Calculated properties

With r2SCAN meta-GGA, we obtain for ruthenium oxide (Pa$\bar{3}$, No. 205) an average atomic basin volume of ruthenium from Bader analysis of 10.4 Å3 and an average atomic basin volume of oxygen from Bader analysis of 9.1 Å3.